Simulation summary

* Y on free-standing graphene with a 21.8° tilt GB (5-7 defects): HSE06+rVV10 on r2SCAN+rVV10 geometries (remark: not checked against measurements) barrier to cross the sheet from its landing position 7.21 eV
* one rhenium atom on free-standing monolayer 1H-MoS$_2$ with oxygen in place of one sulfur of the upper face: r2SCAN+rVV10 (remark: not checked against measurements; a trap on the path costs more to leave; from below, a trap on the path costs more to leave) out-of-plane diffusion barrier across the sheet from the top side, from the landing site 1.57 eV, activation energy for passing through the sheet from below, starting from the landing site 1.41 eV